* AlFeMnNb in F-43m, (110) surface plane, 4.2 Å film: DFT-PBEsol work function 4.41 eV
* Sn2Zn3CuPt in P6_3/mmc: BEEF-vdW density of states within about 0.4 eV of the Fermi level 0.270 states/eV per atom
* SrMgAg, (100) film, about 8 Å thick (on the ordered crystal's own axes), with Au for the outermost Ag: DFT (LDA) work function 3.61 eV
* Au2ScMg in Fm-3m, neutral vacant magnesium site, 64-atom cell, from the pure elements: r2SCAN+SOC (remark: doubtful: it includes the strain energy of another functional's geometry) formation energy 1.91 eV
* Zr2MgAs2 in P4/mbm, (101) surface plane, 12.8 Å film: SG4 theoretical band gap 0.00 eV
* CoRh4 in R-3m: MACE-MPA-0 (machine-learned potential) (remark: without LO-TO splitting) highest zone-center phonon frequency 244 cm-1
* Ni2PtCo2 in R-3m, (10-11) surface plane, 4.4 Å film: DFT-PBEsol work function 4.93 eV
* YbPt2B in P6222, (11-20) surface, 8.9 Å film: HISS work function 3.97 eV
* NiCoTi2Si2 in Pmc2_1: PET-OMat-S (machine-learned potential) transverse speed of sound in a polycrystal 4.026 km/s, elastic Debye temperature 565.7 K
* Ti3TaGa2N2 in P3m1, Cd substituting for Ga (next to 6 Ga and 6 Ti), 1 in 8: DFT-HSE06 density of states within about 0.4 eV of the Fermi level 0.354 states/eV per atom
* Ga3B2P5 in R3m: DFT-r2SCAN lattice constant a 3.602 Å, lattice constant c 44.67 Å
* Ni3Sc2Y in P4/mmm, (110) surface plane, 9.0 Å film: DFT (LDA) density of states within about 0.2 eV of the Fermi level 0.702 states/eV per atom
* Ta2Hf2CN3 in P-3m1, (11-20) surface plane, 6.1 Å film: DFT-r2SCAN surface energy 2.76 J/m2
* Ga2CaSr in Amm2: MS-PBEl (remark: doubtful: it includes the strain energy of another functional's geometry) formation energy -0.39 eV/atom
* Al3As2Sb in P6_3mc, neutral vacant antimony site, 48-atom cell: TPSS (remark: doubtful: the moment doesn't fit the electron count, so bands are partly filled on this k-mesh) net spin moment of the cell 0.778 μB, largest spin moment on one atom 0.056 μB
* Pd2TmSi2 in I4/mmm, (100) surface plane, 6.1 Å film: DFT-PBEsol work function 4.15 eV
* Mn2TiS6 in P-3m1, neutral vacant sulfur site (site 2 of 3), 36-atom cell: r2SCAN+rVV10 mean outward shift of the defect site's first shell of neighbours 0.134 Å, largest shift of a host atom 0.228 Å
* ScPbIO6 in P312, (11-20) surface, 8.1 Å film: DFT (LDA) ionization energy 7.37 eV
* Sn3Ru2Ti3 in P-62m, (10-10) surface plane, 18.8 Å film: DFT-r2SCAN work function 4.22 eV
* AlGa3In4P8 in Pm, neutral vacant indium site (site 1 of 4), 32-atom cell: DFT-r2SCAN largest spin moment on one atom 0.468 μB
* MoWTi2Te8 in P-6m2: MS-PBEl density of states within about 0.4 eV of the Fermi level 0.332 states/eV per atom
* AlCuNi2 in Pmmm, (110) surface plane, 8.2 Å film: WC (remark: doubtful: it includes the strain energy of another functional's geometry) surface energy 1.85 J/m2
* SnAg6Au5 in Immm, (001) surface plane, 6.1 Å film: DFT-PBEsol surface energy 1.19 J/m2
* GaAlIn6As2Sb6 in Cm: PET-MAD-S 1.6 (machine-learned potential) volume 31.8 Å³/atom